We ran RPBE on the (001) surface of CaLaNi2 in Amm2 and found that its adsorption energy of intact N2 (RPBE) is -0.61 eV.